Q: What does HSE06 give for the (0001) face of CoPt₂Al₄ (R-3m, rhombohedral) (6.8 Å thin film) (remark: doubtful: the average over energy may be far from the value at the Fermi level itself, and can even change the other way)?
A: The mean density of states in a window of roughly ±0.2 eV centred on EF is 0.194 states/eV per atom.

Q: What does r²SCAN+SOC give for Y₄RuPt₃ (P4/mmm, tetragonal)?
A: The mean density of states in a window of roughly ±0.2 eV centred on EF is 0.413 states/eV per atom.

Task: estimate the r2SCAN result for the (001) surface of Sc3Rh (Pnma) (9.0 Å film).
Answer: mean density of states in a window of roughly ±0.2 eV centred on EF 0.973 states/eV per atom

Q: What does PBEsol give for the (11-20) face of RhCo₅Ni (R3m, rhombohedral) (5.0 Å thin film)?
A: The mean density of states in a window of roughly ±0.2 eV centred on EF is 1.225 states/eV per atom, the spin polarization near the Fermi level is -60.37 % and the largest atomic spin magnetic moment is 1.985 μB.

Q: What does rVV10 give for the (0001) surface of Li2ZnSi (P63/mmc) (8.1 Å film)?
A: The mean density of states in a window of roughly ±0.2 eV centred on EF is 0.105 states/eV per atom.

Q: What does PBEsol give for the (100) face of Ni₈In (I4/mmm, tetragonal) (7.6 Å thin film)?
A: The mean density of states in a window of roughly ±0.2 eV centred on EF is 1.724 states/eV per atom, the spin polarization near the Fermi level is -78.71 % and the largest atomic spin magnetic moment is 0.754 μB.

Q: What does HISS give for the (110) face of GdRhSi (Pnma, orthorhombic) (3.7 Å thin film)?
A: The mean density of states in a window of roughly ±0.2 eV centred on EF is 0.362 states/eV per atom, the spin polarization near the Fermi level is 5.41 % and the largest atomic spin magnetic moment is 7.274 μB.

Q: What does BEEF-vdW give for Ta₄Au (Fmmm, orthorhombic)?
A: The mean density of states in a window of roughly ±0.2 eV centred on EF is 0.965 states/eV per atom.

Q: What does optB88-vdW give for the (100) face of Hf₂ZrCN₂ (Immm, orthorhombic) (9.7 Å thin film)?
A: The mean density of states in a window of roughly ±0.2 eV centred on EF is 0.420 states/eV per atom.

Task: estimate the r²SCAN+SOC result for the (100) face of BaAg₄Sb₂ (P4₂/mnm, tetragonal) (12.7 Å thin film).
Answer: mean density of states in a window of roughly ±0.2 eV centred on EF 0.269 states/eV per atom

Q: What does vdW-DF2 give for Ti₂GeN (R-3m, rhombohedral)?
A: The mean density of states in a window of roughly ±0.2 eV centred on EF is 0.662 states/eV per atom and the average band velocity magnitude at EF is 3.801 10⁵ m/s.

Q: What does LDA give for TiRu3Al2 (P4/mmm)?
A: The mean density of states in a window of roughly ±0.2 eV centred on EF is 0.666 states/eV per atom.

Q: What does r2SCAN give for the (11-20) face of CaNiSi₂ (P6₃/mmc, hexagonal) (5.8 Å thin film) (remark: doubtful)?
A: The mean density of states in a window of roughly ±0.2 eV centred on EF is 0.577 states/eV per atom.

Task: estimate the PBEsol result for a (100)-oriented slab of Y₄ScSb₅ (approximately 14 Å thick, {310} in cubic notation, with lanthanum replacing the outermost yttrium).
Answer: mean density of states in a window of roughly ±0.2 eV centred on EF 0.160 states/eV per atom

Q: What does r²SCAN+SOC give for the (11-20) face of ScZrN₂ (R-3m, rhombohedral) (11.2 Å thin film) (remark: doubtful)?
A: The mean density of states in a window of roughly ±0.2 eV centred on EF is 0.318 states/eV per atom.

Task: estimate the HSE06 result for the (100) face of Y₂Co₂Zn (Immm, orthorhombic) (8.1 Å thin film).
Answer: mean density of states in a window of roughly ±0.2 eV centred on EF 0.431 states/eV per atom

Q: What does r²SCAN+SOC give for the (001) face of Ca₈Mg₂Rh (C2/m, monoclinic) (13.4 Å thin film)?
A: The mean density of states in a window of roughly ±0.2 eV centred on EF is 0.898 states/eV per atom.

Task: estimate the BLYP result for the (010) face of ZrTaC₂ (C2/m, monoclinic) (8.0 Å thin film).
Answer: mean density of states in a window of roughly ±0.2 eV centred on EF 0.360 states/eV per atom

Q: What does HSE06 give for HgSnBi₂ (Fm-3m, cubic) (remark: doubtful)?
A: The mean density of states in a window of roughly ±0.2 eV centred on EF is 0.587 states/eV per atom and the average band velocity magnitude at EF is 9.210 10⁵ m/s.

Task: estimate the HSE06 result for the (100) face of Mn₂ZrGe₂ (I4/mmm, tetragonal) (3.8 Å thin film).
Answer: mean density of states in a window of roughly ±0.2 eV centred on EF 0.375 states/eV per atom, spin polarization near the Fermi level 5.48 % and largest atomic spin magnetic moment 4.274 μB

Q: What does MS-PBEl give for the (11-20) face of ordered YTe₀.₅S₀.₅ (R3m, rhombohedral) (7.9 Å thin film)?
A: The mean density of states in a window of roughly ±0.2 eV centred on EF is 0.656 states/eV per atom.

Task: estimate the PBEsol result for YZrHCl (R3m, rhombohedral).
Answer: mean density of states in a window of roughly ±0.2 eV centred on EF 1.104 states/eV per atom and average band velocity magnitude at EF 1.518 10⁵ m/s

Q: What does HSEsol give for the (100) face of Nb₂WMo₆ (C2/m, monoclinic) (18.2 Å thin film)?
A: The mean density of states in a window of roughly ±0.2 eV centred on EF is 0.543 states/eV per atom.

Task: estimate the r2SCAN result for the (101) face of Sr₂Cu₆As₅ (I4/mmm, tetragonal) (8.2 Å thin film) (remark: doubtful: the cells may differ in a second way, such as a distortion that only some of them made, so their differences needn't come from the stated change).
Answer: mean density of states in a window of roughly ±0.2 eV centred on EF 0.386 states/eV per atom